First-principles data

When an adsorbed iron cluster of 6 atoms on clean ZrN(100) (energetically best mounded or standing shape) is calculated with r2SCAN+rVV10 (remark: its magnetic state differs between methods), the shortest Fe-Fe distance within the cluster is 2.34 Å, the shortest distance to a surface N atom is 1.91 Å, the net Bader charge on the cluster is -0.54 e, the net Hirshfeld spin moment on the cluster is 17.7 μB and the adhesion energy against the free cluster frozen in this shape (positive if bound) is 10.04 eV.
We ran r2SCAN+rVV10 on Fe_2 cluster on Ru(0001) fully covered with H occupying the fcc hollow sites (lowest-energy structure found, surface reactions included) (remark: it reacts with the surface, and a lower structure may well be missing) and found that its shortest Fe-Fe distance within the cluster is 2.29 Å, its shortest distance to a surface H atom is 1.72 Å, its net Bader charge on the cluster is 1.35 e, its net Hirshfeld spin moment on the cluster is 6.4 μB and its adhesion energy against the free cluster frozen in this shape (positive if bound) is 5.95 eV.